DFT results

Calculations on a (110)-oriented tetragonal W₂VGeSi₅ surface (I4mm, #107) (6.8 Å thick) with GGA-PBEsol yield a surface energy σ of 2.38 J/m2.
Calculations on a (100)-oriented tetragonal SnIn₂Rh₂ surface (P4/mbm, #127) (10.6 Å thick) with r²SCAN yield a surface energy σ of 1.23 J/m2.